First-principles data

rev-vdW-DF2 predicts that solid Ba(C5Me5)2(thf)2 (molecular crystal, space group C2/c, 4 formula units per primitive cell) has an average Ba–O bond length of 2.777 angstrom, an average Ba–C bond length of 3.010 angstrom, a shortest intermolecular C···H distance of 2.51 angstrom, a minimum intermolecular C–C distance of 3.29 angstrom and a minimum intermolecular H–H distance of 2.21 angstrom.